DFT results

Q: What does transition-state theory with Eckart tunneling on PBE0-D3(BJ)//ωB97X-D3(BJ) give for the vapor-phase ligand metathesis of GaF3 with SiCl4 giving GaClF2 and SiCl3F (remark: not checked against measurements; overstated, as the saddle lies below the reactants)?
A: The log10 of the bimolecular rate constant in cm³/(molecule·s) at 100 °C (high-pressure limit) is -13.4, the log10 of the bimolecular rate constant in cm³/(molecule·s) at 200 °C (high-pressure limit) is -13.5, the log10 of the bimolecular rate constant in cm³/(molecule·s) at 300 °C (high-pressure limit) is -13.6 and the log10 of the bimolecular rate constant in cm³/(molecule·s) at 400 °C (high-pressure limit) is -13.7.